First-principles data

KBeSb [#187] / DFT-r2SCAN / formation energy -0.36 eV per atom
Ta₅SnH₄ [#115] / DFT-r2SCAN / formation energy -0.06 eV per atom
YCoBC [#129] / DFT-r2SCAN / formation energy -0.44 eV per atom
Li₂AuBi₂ [#141] / r2SCAN+rVV10 / formation energy -0.29 eV per atom